Simulation summary

rev-vdW-DF2 gives AlH(hfac)(ads) on Cu(111) (hfac: hexafluoroacetylacetonate) a C-F bond length within the adsorbate of 1.35 Å.